DFT results

When neutral antisite Rh on the Ge sublattice (site 1 of 3) in Ge$_{4}$La$_{2}$MgRh$_{3}$ (space group P-4m2) (30 atoms/cell) is calculated with hybrid DFT (HSE06), the density of states within about 0.4 eV of the Fermi energy is 0.490 states/eV per atom.
We ran DFT (LDA) on neutral antisite S on the Se sublattice in Pt$_{2}$S$_{2}$SeTe (space group P2/m) (24-atom supercell, elemental reference states) (remark: doubtful: it includes the strain energy of another functional's geometry) and found that its energy of formation is -0.16 eV.
We ran r2SCAN+D3(BJ) on Ba$_{2}$GeO$_{2}$S$_{2}$ (space group P2$_{1}$/m) (remark: doubtful) and found that its hole eff. mass (directional harmonic avg.) is 1.067 m0.
We ran MACE-MPA-0 (machine-learned potential) on Hf substituting for Y in Mg3Y3CuSi2 (space group P-62m) (1 in 9) and found that its substitutional energy is 0.81 eV.
When KLiCu2Br4 (space group I222) is calculated with DFT (PBEsol), the softest optical mode frequency at q = 0 (negative if unstable) is 28.68 1/cm.
When AlBInP$_{3}$(11-20) (space group P3m1) (3.7 Å thick) is calculated with rMS-RPBEl, the ionisation energy is 5.59 eV.
When Ag at the Cd position (site 4 of 6) in Cd$_{6}$STe$_{5}$ (space group P3m1) (1 out of 18) is calculated with r2SCAN+D3(BJ)-ATM (remark: doubtful), the net spin magnetic moment per cell is 0.423 Bohr magnetons and the largest on-site spin moment is 0.056 Bohr magnetons.
When Sn at the Ta position (site 1 of 2) in 4Hc-Se$_{2}$Ta (1 out of 12) is calculated with rev-vdW-DF2, the density of states within about 0.4 eV of the Fermi energy is 0.656 states/eV per atom.